Computed values

compound & case & functional & remark & weakest principal silicon-29 hyperfine coupling [MHz] & middle principal silicon-29 HFC value by magnitude [MHz] & largest-magnitude principal value of the ²⁹Si hyperfine tensor [MHz] \\
\hline
4H-silicon carbide & H–As defect pair (H(i)–As(Si)), 4H polytype, charge +1, spin 1/2, on the quasi-cubic site of Si, about Cs symmetry, nucleus: Si with 4 C at 1.87 to 1.88 Å and 1 H at 2.10 Å, 3.23 Å from the atom with the most spin, mean of 2 alike & HSE06 & this charge is never the stable one; the isotropic part lacks core polarization & -32.9 & -33.3 & -37.0 \\